{"formula": "Co4UB", "sg": "P6/mmm, No. 191", "case": "Hf incorporated on the U sublattice (18-fold site), 1/6 substitution", "xc": "GGA-PBEsol", "remark": "doubtful", "N(E) within ~0.4 eV of E_F [states/eV per atom]": 1.176, "near-E_F spin polarization [%]": -28.30, "total spin moment per cell [μ_B]": 5.711, "max. atomic spin moment m_s [μ_B]": 1.024}
{"formula": "PtPdNi2Si2", "sg": "P4mm", "case": "neutral Pd-on-Si antisite (next to 4 Ni, 4 Pd and 1 Pt), 24-atom cell, from the pure elements", "xc": "LDA", "remark": "doubtful: it includes the strain energy of another functional's geometry", "E_form [eV]": 2.98}
{"formula": "AlCu2Pt", "sg": "I-4m2, No. 119", "case": "(100)-oriented surface, 5.6-Å-thick slab", "xc": "HISS", "remark": "doubtful", "N(E) within ~0.2 eV of E_F [states/eV per atom]": 0.238}
{"formula": "HgSbAs", "sg": "R3m", "xc": "GGA-PBEsol", "lowest q = 0 optical phonon frequency ν_opt (minus sign if imaginary) [cm-1]": 46.03}
{"formula": "Y2AsSb", "case": "film, in (11-20) orientation,, ca. 8 Å thick, in the ordered crystal's own setting", "xc": "r²SCAN", "remark": "doubtful: the gap is so narrow that the bands may be crossed or inverted", "calculated direct band gap [eV]": 0.512}
{"formula": "Hg3STe2", "sg": "C2, No. 5", "xc": "r²SCAN", "calculated largest eigenvalue gap in the neighborhood of the Fermi level [eV]": 1.040, "calculated energy gap between occupied and unoccupied states [eV]": 1.040}
{"formula": "SnLi2GeS4", "sg": "Cm, No. 8", "case": "Ga incorporated on the Ge sublattice, 1/4 substitution", "xc": "LDA", "remark": "doubtful: it includes the strain energy of another functional's geometry", "substitutional energy [eV]": 0.08}
{"formula": "HgCd2MgSeTe3", "sg": "P1, No. 1", "xc": "PET-MAD-S 1.6+D3(BJ) (machine-learned potential)", "polycrystalline transverse sound velocity [km/s]": 1.455, "θ_D from the mean sound velocity [K]": 152.6}
{"formula": "BiSbSe3", "case": "sheet", "xc": "r2SCAN+D3(BJ)", "remark": "doubtful", "E_vac − E_CBM [eV]": 4.94}
{"formula": "Ti2ScSr3O9", "sg": "P-3m1, No. 164", "case": "N incorporated on the O sublattice (next to 2 Ti), 1/18 substitution", "xc": "GGA-PBEsol", "substitutional energy [eV]": 4.80}
{"formula": "Pb2SnS2Se", "sg": "P1", "case": "neutral Sn-on-Se antisite (next to 3 Pb and 3 Sn), 36-atom cell, from the pure elements", "xc": "TM", "remark": "doubtful: it includes the strain energy of another functional's geometry", "E_form [eV]": 1.78}
{"formula": "Ni6GaAl5", "sg": "Cmmm", "xc": "GGA-PBEsol", "E_f [eV/atom]": -0.63}
{"formula": "YSc5S6", "sg": "C2/m", "case": "(010) surface, 5.5 Å film", "xc": "GGA-PBEsol", "workfunction [eV]": 3.00}
{"formula": "Au4Ni3La2", "sg": "Fmmm, No. 69", "xc": "LDA", "N(E) within ~0.4 eV of E_F [states/eV per atom]": 0.557}
{"formula": "NbW4Mo", "sg": "Amm2", "case": "(010) surface, 6.3 Å film", "xc": "PET-MAD-S 1.6 (machine-learned potential)", "surface energy σ [J m⁻²]": 3.80}
{"formula": "NbRhO4", "sg": "I4_1md, No. 109", "case": "(100)-oriented surface, 10.1-Å-thick slab", "xc": "mBEEF", "remark": "doubtful: it includes the strain energy of another functional's geometry", "surface energy σ [J m⁻²]": 1.00}